Simulation summary

crystal & space group & system & theory & remark & result \\
\hline
amorphous HfO2 on monolayer MoS2 & - & O atom (bonded to 1 H at 0.98 Å and 2 Hf at 2.11 to 2.12 Å; bonded to the added H; 6.4 Å into the amorphous HfO2 from the interface) at interstitial H (charge +1; 5.9 Å into the amorphous HfO2 from the interface) in a stack & HSE06 on HSE06+D3(BJ) geometries & one small model of the interface & intrinsic-atomic-orbital (IAO) charge of O (ground state) -0.76 e \\
IrAl & Pm-3m & free-standing 0.64 nm thick (110) film, 3 atomic layers, with 7.9 F atoms/nm² adsorbed in an ordered layer on the top face, 300 K, current along [001] & PBEsol on rescaled r²SCAN geometries & not checked against measurements & ballistic conductance per width (Fermi level shifted by -0.2 eV) 7.06 G₀/nm; ballistic conductance per width (Fermi level shifted by -0.1 eV) 7.39 G₀/nm; ballistic conductance per width (Fermi level shifted by +0.1 eV) 6.54 G₀/nm; ballistic conductance per width (Fermi level shifted by +0.2 eV) 6.34 G₀/nm \\
amorphous-phase InGaZnO₄ & - & O atom (bonded to 2 In and 1 Zn; 3.00 Å from the defect) at interstitial H (charge -1; as a hydroxyl; nearest metals Zn at 2.4 Å, Zn at 2.4 Å, Zn at 2.5 Å, In at 2.7 Å and Ga at 2.8 Å) & HSE06 on r²SCAN geometries & such values missed their lab check; a learned potential made the glass; metals trap two of the electrons, and in HSE06 such forms are almost never as stable as charge +1; includes a lasting rearrangement of the glass & quadrupole coupling C_Q of ¹⁷O 5.11 MHz \\
cluster of 6 iridium atoms on the (101) face of α-cristobalite SiO₂ bearing 4.9 NH₂ groups per square nanometer & - & lowest form found, unreacted with the surface & r²SCAN+rVV10 & this method missed its lab check; may include a change of the surface itself; rests on an intact structure that is metastable against reacting with the surface; the surface is metastable, as it has a lower form & energy to detach one atom as an isolated adatom 2.47 eV; energy to split into adsorbed clusters of 4 and 2 atoms 3.68 eV \\
shorted metal-ferroelectric-metal structure of Pca2_1 Hf₀.₅Zr₀.₅O₂(001) with Ti-terminated TiN(111) as top and bottom electrodes & - & 8 cation planes thick, ordered alloy, at -1% biaxial strain, rock-salt TiN strained to fit the film, abrupt single-domain model, polarization counted from cubic fluorite, planes counted from the interface that the polarization points away from & r²SCAN+rVV10 & not checked against measurements & density of states at the Fermi level in cation plane 1 0.21 per eV per cation; density of states at the Fermi level in cation plane 2 0.010 per eV per cation; density of states at the Fermi level in cation plane 3 0.0012 per eV per cation; density of states at the Fermi level in cation plane 4 0.00011 per eV per cation; density of states at the Fermi level in cation plane 5 0.00015 per eV per cation; density of states at the Fermi level in cation plane 6 0.0018 per eV per cation \\
gas-phase abstraction Ti(N(CH3)2)3Cp + H → Ti(CH3NCH2)(N(CH3)2)2Cp + H2 & - & - & ωB97M-V//ωB97X-D3(BJ) & this method missed its lab check on activation energies & activation enthalpy at 298 K (from separated reactants, doublet path) 6.7 kJ/mol \\
single Ru adatom on Mo(110) with Mg in a quarter of its top layer & - & - & RPBE & the same calculation in r2SCAN+rVV10 missed its lab check on metal adatoms; the added element's arrangement is assumed & adsorption energy from the free atom (negative if bound) -5.842 eV \\
amorphous mixed oxide of indium, gallium and zinc in the atomic proportions 1:2:1 & - & Zn atom (neighbours O at 1.96, 1.98, 2.01 and 2.07 Å; nearest metal In at 2.89 Å; 4.21 Å from the defect) at an O vacancy (charge +1; the missing O was bonded to 3 Ga; nearest metals Ga at 1.8 Å, Ga at 1.9 Å, Ga at 2.1 Å, Zn at 2.7 Å and Ga at 3.6 Å) & DFT (r2SCAN) & not checked against measurements; a learned potential made the glass; the isotropic part lacks core polarization; this form is never the stable one in HSE06 & isotropic ⁶⁷Zn hyperfine coupling 12.7 MHz; principal ⁶⁷Zn hyperfine value (smallest in size) 11.7 MHz; principal ⁶⁷Zn hyperfine value (middle in size) 12.1 MHz; principal ⁶⁷Zn hyperfine value (largest in size) 14.2 MHz \\
4H-CSi & No. 186 & Ti_Si defect, on the 2a site with 4 C neighbours at a mean 1.88 Å, with the pure elements as reservoirs & hybrid DFT (HSE06) & a hybrid suits this metal reservoir poorly; not checked against measurements & formation energy with Fermi level in mid gap 0.93 eV; most stable charge with Fermi level in mid gap 0.00 e; formation energy with Fermi level at valence band top (charge 0) 0.93 eV; formation energy with Fermi level at valence band top (charge -1) 3.88 eV \\
alpha-quartz GeO2 & P3121 & interstitial Si & hybrid DFT (HSE06) & this charge state isn't settled & distance from the Si atom to its nearest neighbour, O (charge 0) 1.61 Å \\
OH-terminated amorphous Al₂O₃ (7.2 OH nm⁻²) & - & reaction [C5H5N]* + MoO2Cl2 → [C5H5N]·MoO2Cl2 at a full inhibitor layer of pyridine (bound by pyridine → pyridine*; 0.9 per nm²), 1.11 nm² cell, gas at 10 Pa & transition-state theory on r²SCAN+rVV10 & not checked against measurements; one patch of a glass that a learned potential made; the slab has a lower form; with estimated vibrations & log10 of the net rate per site in s⁻¹, ignoring competing reactions (250 °C) -3.8; log10 of the net rate per site in s⁻¹, ignoring competing reactions (400 °C) -1.0; log10 of the net rate per site in s⁻¹, ignoring competing reactions (550 °C) -0.7 \\
Hf₀.₅Zr₀.₅O₂ in space group Pca2₁ (No. 29) & - & (111) film at -1% biaxial strain, one quasi-random Hf16Zr16O64 cell, uniform polarization reversal with oxygen crossing the cation planes, through Pbcm & DFT (LDA) & the same calculation in r2SCAN+rVV10 missed its lab check; real films switch at far lower fields & intrinsic coercive field from the path's steepest slope (forward) 16.1 MV/cm; intrinsic coercive field from the path's steepest slope (backward) 16.2 MV/cm \\
monoclinic Ga₂O₃ & - & C_O-Va_O associate, charge +2, on the O site with 4 Ga at 1.87 to 2.08 Å and the O site with 3 Ga at 1.84 to 1.94 Å & DFT (r2SCAN) & - & Bader charge of Ga (one atom 2.8 Å from the defect's centre) 1.94 e; Bader charge of O (one atom 2.9 Å from the defect's centre) -1.29 e; Bader charge of Ga (one atom 3.0 Å from the defect's centre) 1.91 e; Bader charge of Ga (one atom 3.2 Å from the defect's centre) 1.70 e; Bader charge of Ga (one atom 3.3 Å from the defect's centre) 1.95 e; Bader charge of O (mean over 2 atoms 3.4 Å from the defect's centre) -1.29 e \\
Ti(NMe2)4 adsorbed on bare W(110) & - & coverage 0.88 per nm², intact & vdW-DF2 & the same calculation in r2SCAN+rVV10 missed its lab check; at best metastable, as a reacted form is lower in r2SCAN+rVV10 & adsorption energy (negative if bound) -1.70 eV \\
H-transfer step from adsorbed CHNH to the Ru(101̄1) surface, CHNH* → HCN* + H* & - & - & harmonic transition-state theory on optB88-vdW//rev-vdW-DF2 & the same calculation in rev-vdW-DF2 missed its lab check on barriers & log10 of the forward rate constant in s⁻¹ (200 °C) 2.5; log10 of the forward rate constant in s⁻¹ (300 °C) 4.4; log10 of the forward rate constant in s⁻¹ (400 °C) 5.8; log10 of the backward rate constant in s⁻¹ (300 °C, per site at unit coverages) 3.2 \\
amorphous mixed oxide of indium, gallium and zinc in the atomic proportions 3:2:1 & - & In atom (bonded to 5 O; 2.62 Å from the defect) at an O vacancy (charge +2; the missing O was bonded to 2 In and 1 Ga; nearest metals In at 2.2 Å, Ga at 2.3 Å, In at 2.6 Å, In at 3.0 Å and Ga at 3.4 Å) & LAK on r²SCAN geometries & such values missed their lab check, which had only other elements; a learned potential made the glass & quadrupole coupling C_Q of ¹¹⁵In -506 MHz \\
gas-phase protolysis RuCp2 + HCl → RuCpCl + CpH & - & - & transition-state theory with Eckart tunneling on ωB97M-V//ωB97X-D3(BJ) & this method missed its lab check on rates & log10 of the rate constant in cm³ molecule⁻¹ s⁻¹ (100 °C, high-pressure limit) -34.8; log10 of the rate constant in cm³ molecule⁻¹ s⁻¹ (200 °C, high-pressure limit) -30.0; log10 of the rate constant in cm³ molecule⁻¹ s⁻¹ (300 °C, high-pressure limit) -26.9; log10 of the rate constant in cm³ molecule⁻¹ s⁻¹ (400 °C, high-pressure limit) -24.7 \\
Al(N(CH3)2)2Cl adsorbed on Al-terminated θ-CuAl2(001) & - & - & optB88-vdW//rev-vdW-DF2 & the same calculation in rev-vdW-DF2 missed its lab check & adsorption energy (negative if bound) -2.89 eV; formation energy (against Al(s), CH4(g), NH3(g), HCl(g) and H2(g)) -1.03 eV \\
clean (100) surface of silicon with p(2×2) ordering of buckled dimers & - & surface Si atom (bonded to 3 Si, and to Cl of the adsorbate; 0.3 Å below the adsorbate-free surface's top heavy atom; one of 3 alike) beside reacted InCl3 (split into In (on Si) and 3 × Cl (on Si)), coverage 0.85 per nm² & HSE06 ΔSCF on r²SCAN+rVV10 geometries & its lab check passed, but had no case like this; other products may be lower & core-level Si 2p3/2 binding energy (from the vacuum level of the adsorbate-free surface, calibrated to one measured line) 105.25 eV; core-level Si 2p3/2 binding-energy shift (relative to the substrate's own line) 0.95 eV \\
the aqueous equilibrium [Ti(OH)4(H2O)2] + Cl⁻ + H⁺ ⇌ [TiCl(OH)3(H2O)2] + H2O & - & - & LC-ωPBE-D3(BJ)/SMD//B3LYP-D4 with no outer waters and a literature proton hydration energy & not checked against measurements, and ωB97M-V/SMD's mean absolute error on binding constants is 8.1 log units & log10 of the equilibrium constant at 25 °C 11.8 \\
a free-standing (001) film of 6 cation layers cut from tetragonal (P42/nmc) ZrO2 & - & indexed on a 3.6 × 3.6 × 5.2 Å cell, with 3 H2O taken up on each face per 26 Å² cell & r²SCAN+rVV10 & not checked against measurements; the film left that phase as it relaxed, and what it became depends on the search; some molecules are loosely bound and turn easily; sensitive to the arrangement of H & mean Bader charge of H2O bound to no cations (at the face with the higher vacuum level) -0.01 e; mean bond length of H2O bound to 1 cation (at the face with the higher vacuum level) 2.42 Å; mean Bader charge of H2O bound to 1 cation (at the face with the higher vacuum level) 0.01 e \\
pair of neutral He and Rh atoms in vacuum & - & lowest electronic state found, relative to the separate atoms & scalar-relativistic MP2 & not checked against measurements & interaction energy (0.3 Å apart) 799.0 eV; interaction energy (0.35 Å apart) 557.0 eV; interaction energy (0.4 Å apart) 393.1 eV; interaction energy (0.45 Å apart) 281.2 eV; interaction energy (0.5 Å apart) 204.1 eV; interaction energy (0.6 Å apart) 112.5 eV \\
zero-bias (short-circuit) FE-Hf₀.₅Zr₀.₅O₂(001) (Pca2_1) capacitor with two SrO-terminated SrVO₃(001) contacts & - & 8 cation planes thick, ordered alloy, cubic perovskite SrVO3 strained to fit the film, abrupt single-domain model, polarization counted from cubic fluorite & r²SCAN+rVV10 & not checked against measurements & mean out-of-plane polar cation-anion offset in the bulk 0.29 Å \\
SeZn & No. 216 & Al_Zn at the (111) CTB, a rotation twin, charge +1 & DFT (r2SCAN) & - & Bader charge of Al (on the site nearest the fault plane) 2.24 e; distance from Al to its nearest atom (on the site nearest the fault plane) 2.417 Å; Bader charge of Al (far from the fault) 2.24 e; distance from Al to its nearest atom (far from the fault) 2.415 Å \\